Simulation summary

[DD-r²SCANH with spin-orbit coupling] rhombohedral barium titanate: excess of the least direct gap over the band gap by DD-r2SCANH = 0.31 eV
[DD-r²SCANH with spin-orbit coupling] strontium tellurite [No. 161]: excess of the least direct gap over the band gap by DD-r2SCANH = 0.00 eV
[DD-r²SCANH with spin-orbit coupling] I1 In1 Te1 [No. 14]: excess of the least direct gap over the band gap by DD-r2SCANH = 0.00 eV
[DD-r²SCANH with spin-orbit coupling] Cl3 H1 O1 Tl4 [No. 146]: excess of the least direct gap over the band gap by DD-r2SCANH = 0.00 eV
[DD-r²SCANH with spin-orbit coupling] Ag1 Cs1 F6 [No. 148]: excess of the least direct gap over the band gap by DD-r2SCANH = 0.05 eV
[DD-r²SCANH with spin-orbit coupling] BaO [Cmcm]: excess of the least direct gap over the band gap by DD-r2SCANH = 0.06 eV
[DD-r²SCANH] beta-Li2TiO3 [C2/c]: excess of the least direct gap over the band gap by DD-r2SCANH = 0.19 eV
[DD-r²SCANH with spin-orbit coupling] NaInSnTe4 [I-4]: excess of the least direct gap over the band gap by DD-r2SCANH = 0.36 eV
[DD-r²SCANH with spin-orbit coupling] Cd2SbI [Pna21]: excess of the least direct gap over the band gap by DD-r2SCANH = 0.00 eV
[DD-r²SCANH with spin-orbit coupling] Au1 Cs1 O1 [No. 139]: excess of the least direct gap over the band gap by DD-r2SCANH = 0.00 eV
[DD-r²SCANH with spin-orbit coupling] Li3 Mg4 O8 Ta1 [No. 8]: excess of the least direct gap over the band gap by DD-r2SCANH = 0.00 eV
[DD-r²SCANH with spin-orbit coupling] Ag1 Bi2 O4 Rb1 [No. 12]: excess of the least direct gap over the band gap by DD-r2SCANH = 0.11 eV
[DD-r²SCANH with spin-orbit coupling] alpha-uranium trioxide [No. 164]: excess of the least direct gap over the band gap by DD-r2SCANH = 0.31 eV
[DD-r²SCANH with spin-orbit coupling] Au3 K1 S2 [No. 164]: excess of the least direct gap over the band gap by DD-r2SCANH = 0.51 eV
[DD-r²SCANH with spin-orbit coupling] cation-ordered rock salt lithium orthoniobate: excess of the least direct gap over the band gap by DD-r2SCANH = 0.00 eV
[DD-r²SCANH with spin-orbit coupling] As1 Ba1 H1 Mg1 [No. 156]: excess of the least direct gap over the band gap by DD-r2SCANH = 0.43 eV